{"formula": "Ho₅Re₂O₁₂", "sg": "C2/m, monoclinic", "xc": "r²SCAN", "closest Re–O contact distance [Å]": 1.95, "closest Ho–O contact distance [Å]": 2.18}
{"formula": "TaCl₄", "sg": "C2/m, monoclinic", "xc": "r2SCAN+rVV10", "square root of the per-axis mean-square displacement (MSD) of Ta at 298 K [Å]": 0.121, "square root of the per-axis mean-square displacement (MSD) of Cl at 298 K [Å]": 0.147}